Within HSE06, as a correction to r2SCAN+rVV10, a RbH3C4O4Cl4(001) slab [#2] is found to have a HSE06-calculated ionization energy (IE) of 8.01 eV and an E_vac − E_CBM (HSE06, most stable face) of 2.22 eV. Within r2SCAN, Nb4S8Tb [#194] is found to have a formation energy from the elements of -1.55 eV atom⁻¹. Hf15O48WZn16 [#146] was studied in HSE06 (remark: the magnetic order is undecided), where its total magnetic moment per atom equals 0.03 Bohr magnetons per atom. CaIr15La15O48Th [#1] was studied in r2SCANh, where its theoretical density equals 9.79 g/cm3. FeO3Sr [#160] was studied in r2SCAN+U, where its theoretical minimum direct band gap equals 0.70 eV. Within HSE06, NaCa3CoO6 [C2] is found to have a theoretical band gap of 1.69 eV. Nb15Ni8O48W [#1] was studied in r2SCAN+U, where its shear modulus μ equals 77 GPa and its Young's modulus equals 200 GPa. TaRh6In5 [P4/mmm] was studied in r2SCAN, where its theoretical density equals 11.59 g/cm3, its signed distance to the hull of all other phases (positive above) equals 14 meV atom⁻¹, its cohesive energy (E_coh) equals 4.91 eV atom⁻¹ and its DOS at EF equals 0.42 per eV per atom.